First-principles data

Formula & System & Theory & Remark & Result \\
\hline
gaseous Ge(O)Me & name: methyloxogermanium & G0W0@ωB97X-D3(BJ)//ωB97X-D3(BJ) & not checked against measurements & binding energy of occupied level 7 (counted from the highest, with levels of like energy grouped) 15.3 eV; binding energy of occupied level 8 (counted from the highest, with levels of like energy grouped) 15.4 eV; binding energy of occupied level 9 (counted from the highest, with levels of like energy grouped) 16.1 eV; binding energy of occupied level 10 (counted from the highest, with levels of like energy grouped) 23.4 eV; binding energy of occupied level 11 (counted from the highest, with levels of like energy grouped) 27.2 eV; binding energy of occupied level 12 (counted from the highest, with levels of like energy grouped) 28.2 eV \\
gaseous HfCp(NH2) & name: amido(cyclopentadienyl)hafnium & G0W0@ωB97X-D3(BJ)//ωB97X-D3(BJ) & not checked against measurements; spin-contaminated & binding energy of occupied level 7 (counted from the highest, with levels of like energy grouped) 13.8 eV; binding energy of occupied level 8 (counted from the highest, with levels of like energy grouped) 13.9 eV; binding energy of occupied level 9 (counted from the highest, with levels of like energy grouped) 15.6 eV; binding energy of occupied level 10 (counted from the highest, with levels of like energy grouped) 17.7 eV; binding energy of occupied level 11 (counted from the highest, with levels of like energy grouped) 18.1 eV; binding energy of occupied level 12 (counted from the highest, with levels of like energy grouped) 22.6 eV \\
gaseous NbCl5(CO) & name: carbonylpentachloroniobium & G0W0@ωB97X-D3(BJ)//ωB97X-D3(BJ) & not checked against measurements & binding energy of occupied level 7 (counted from the highest, with levels of like energy grouped) 13.9 eV; binding energy of occupied level 8 (counted from the highest, with levels of like energy grouped) 14.3 eV; binding energy of occupied level 9 (counted from the highest, with levels of like energy grouped) 16.9 eV; binding energy of occupied level 10 (counted from the highest, with levels of like energy grouped) 18.0 eV; binding energy of occupied level 11 (counted from the highest, with levels of like energy grouped) 20.8 eV; binding energy of occupied level 12 (counted from the highest, with levels of like energy grouped) 24.8 eV \\
gaseous Zr(NEtMe)2 & name: bis(ethylmethylamido)zirconium & G0W0@ωB97X-D3(BJ)//ωB97X-D3(BJ) & not checked against measurements; a ground state's spin is unsure; spin-contaminated & binding energy of occupied level 7 (counted from the highest, with levels of like energy grouped) 12.6 eV; binding energy of occupied level 8 (counted from the highest, with levels of like energy grouped) 13.2 eV; binding energy of occupied level 9 (counted from the highest, with levels of like energy grouped) 14.0 eV; binding energy of occupied level 10 (counted from the highest, with levels of like energy grouped) 14.6 eV; binding energy of occupied level 11 (counted from the highest, with levels of like energy grouped) 14.7 eV; binding energy of occupied level 12 (counted from the highest, with levels of like energy grouped) 15.1 eV \\
gaseous Rh(acac)(CO) & name: (acetylacetonato)(carbonyl)rhodium & G0W0@ωB97X-D3(BJ)//ωB97X-D3(BJ) & not checked against measurements & binding energy of occupied level 7 (counted from the highest, with levels of like energy grouped) 11.5 eV; binding energy of occupied level 8 (counted from the highest, with levels of like energy grouped) 12.8 eV; binding energy of occupied level 9 (counted from the highest, with levels of like energy grouped) 13.3 eV; binding energy of occupied level 10 (counted from the highest, with levels of like energy grouped) 13.8 eV; binding energy of occupied level 11 (counted from the highest, with levels of like energy grouped) 14.0 eV; binding energy of occupied level 12 (counted from the highest, with levels of like energy grouped) 14.5 eV \\
gaseous SiClI3 & name: chlorotriiodosilane & G0W0@ωB97X-D3(BJ)//ωB97X-D3(BJ) & - & binding energy of occupied level 7 (counted from the highest, with levels of like energy grouped) 16.9 eV \\
gaseous pyrrole & - & G0W0@ωB97X-D3(BJ)//ωB97X-D3(BJ) & - & binding energy of occupied level 7 (counted from the highest, with levels of like energy grouped) 18.2 eV; binding energy of occupied level 8 (counted from the highest, with levels of like energy grouped) 18.7 eV; binding energy of occupied level 9 (counted from the highest, with levels of like energy grouped) 19.5 eV \\
gaseous NbEtCl4 & name: tetrachloro(ethyl)niobium & G0W0@ωB97X-D3(BJ)//ωB97X-D3(BJ) & not checked against measurements & binding energy of occupied level 7 (counted from the highest, with levels of like energy grouped) 12.9 eV; binding energy of occupied level 8 (counted from the highest, with levels of like energy grouped) 13.4 eV; binding energy of occupied level 9 (counted from the highest, with levels of like energy grouped) 13.4 eV; binding energy of occupied level 10 (counted from the highest, with levels of like energy grouped) 13.8 eV; binding energy of occupied level 11 (counted from the highest, with levels of like energy grouped) 14.0 eV; binding energy of occupied level 12 (counted from the highest, with levels of like energy grouped) 14.0 eV \\
gaseous Fe(PF3)3 & name: tris(trifluorophosphine)iron & G0W0@ωB97X-D3(BJ)//ωB97X-D3(BJ) & not checked against measurements & binding energy of occupied level 7 (counted from the highest, with levels of like energy grouped) 15.7 eV; binding energy of occupied level 8 (counted from the highest, with levels of like energy grouped) 16.1 eV; binding energy of occupied level 9 (counted from the highest, with levels of like energy grouped) 16.4 eV; binding energy of occupied level 10 (counted from the highest, with levels of like energy grouped) 17.3 eV; binding energy of occupied level 11 (counted from the highest, with levels of like energy grouped) 18.4 eV; binding energy of occupied level 12 (counted from the highest, with levels of like energy grouped) 19.1 eV \\
gaseous GeI & name: iodogermylidyne radical & G0W0@ωB97X-D3(BJ)//ωB97X-D3(BJ) & not checked against measurements & binding energy of occupied level 7 (counted from the highest, with levels of like energy grouped) 16.1 eV; binding energy of occupied level 8 (counted from the highest, with levels of like energy grouped) 21.3 eV \\
gaseous BBrI2 & name: bromodiiodoborane & G0W0@ωB97X-D3(BJ)//ωB97X-D3(BJ) & - & binding energy of occupied level 7 (counted from the highest, with levels of like energy grouped) 13.5 eV; binding energy of occupied level 8 (counted from the highest, with levels of like energy grouped) 16.2 eV \\
gaseous TeOF3 & name: trifluorooxotellurium & G0W0@ωB97X-D3(BJ)//ωB97X-D3(BJ) & not checked against measurements & binding energy of occupied level 7 (counted from the highest, with levels of like energy grouped) 15.4 eV; binding energy of occupied level 8 (counted from the highest, with levels of like energy grouped) 15.7 eV; binding energy of occupied level 9 (counted from the highest, with levels of like energy grouped) 16.3 eV; binding energy of occupied level 10 (counted from the highest, with levels of like energy grouped) 16.9 eV; binding energy of occupied level 11 (counted from the highest, with levels of like energy grouped) 17.1 eV; binding energy of occupied level 12 (counted from the highest, with levels of like energy grouped) 17.7 eV \\
gaseous Au(C2H4) & name: (ethylene)gold & G0W0@ωB97X-D3(BJ)//ωB97X-D3(BJ) & not checked against measurements & binding energy of occupied level 7 (counted from the highest, with levels of like energy grouped) 12.3 eV; binding energy of occupied level 8 (counted from the highest, with levels of like energy grouped) 12.8 eV; binding energy of occupied level 9 (counted from the highest, with levels of like energy grouped) 14.0 eV; binding energy of occupied level 10 (counted from the highest, with levels of like energy grouped) 15.7 eV; binding energy of occupied level 11 (counted from the highest, with levels of like energy grouped) 17.2 eV; binding energy of occupied level 12 (counted from the highest, with levels of like energy grouped) 20.4 eV \\
gaseous ZrFCl3 & name: trichlorofluorozirconium & G0W0@ωB97X-D3(BJ)//ωB97X-D3(BJ) & not checked against measurements & binding energy of occupied level 7 (counted from the highest, with levels of like energy grouped) 24.9 eV; binding energy of occupied level 8 (counted from the highest, with levels of like energy grouped) 35.7 eV; binding energy of occupied level 9 (counted from the highest, with levels of like energy grouped) 39.3 eV \\
gaseous AuMe3 & name: trimethylgold & G0W0@ωB97X-D3(BJ)//ωB97X-D3(BJ) & not checked against measurements & binding energy of occupied level 7 (counted from the highest, with levels of like energy grouped) 13.2 eV; binding energy of occupied level 8 (counted from the highest, with levels of like energy grouped) 13.5 eV; binding energy of occupied level 9 (counted from the highest, with levels of like energy grouped) 13.6 eV; binding energy of occupied level 10 (counted from the highest, with levels of like energy grouped) 13.8 eV; binding energy of occupied level 11 (counted from the highest, with levels of like energy grouped) 15.4 eV; binding energy of occupied level 12 (counted from the highest, with levels of like energy grouped) 21.3 eV \\
gaseous TiCl2(OEt) & name: dichloro(ethoxo)titanium & G0W0@ωB97X-D3(BJ)//ωB97X-D3(BJ) & not checked against measurements & binding energy of occupied level 7 (counted from the highest, with levels of like energy grouped) 12.6 eV; binding energy of occupied level 8 (counted from the highest, with levels of like energy grouped) 12.9 eV; binding energy of occupied level 9 (counted from the highest, with levels of like energy grouped) 13.0 eV; binding energy of occupied level 10 (counted from the highest, with levels of like energy grouped) 14.0 eV; binding energy of occupied level 11 (counted from the highest, with levels of like energy grouped) 14.2 eV; binding energy of occupied level 12 (counted from the highest, with levels of like energy grouped) 15.2 eV \\